DFT results

trigonal SrBi2O6 (P-31m), gold dopant on a bismuth site (Au_Bi), 1 in every 6 substituted; r2SCAN+rVV10; energy of substitution: 3.34 eV
trigonal TiSi2 (titanium disilicide) (P3212), nickel dopant on a silicon site (Ni_Si), 1 in every 18 substituted; HSE06; energy of substitution: 1.71 eV
monoclinic MgMn4O8 (C2), sulfur dopant on an oxygen site (S_O) (site 4 of 4), 1 in every 16 substituted; r2SCAN (remark: doubtful: it includes the strain energy of another functional's geometry); energy of substitution: 3.32 eV
W2S3Te, vanadium dopant on a tungsten site (next to 5 S and 1 Te) in a sheet, 1 in every 12 substituted; PET-OMat-S (machine-learned potential); energy of substitution: -0.56 eV
hexagonal Ti3Se4 (P63/m), tungsten dopant on a titanium site (W_Ti), 1 in every 12 substituted; PBEsol; energy of substitution: 2.59 eV
orthorhombic LaPtAuAl5 (Imm2), strontium dopant on a lanthanum site (Sr_La), 1 in every 4 substituted; MACE-MPA-0 (machine-learned potential); energy of substitution: 0.67 eV
15R-zinc(II) sulfide, arsenic dopant on a sulfur site (As_S) (site 1 of 5), 1 in every 15 substituted; PBEsol; energy of substitution: 2.60 eV
monoclinic Hf2ZrTiSe8 (P2/m), yttrium dopant on a hafnium site (Y_Hf), 1 in every 6 substituted; MACE-MPA-0+D3(BJ) (machine-learned potential); energy of substitution: -0.03 eV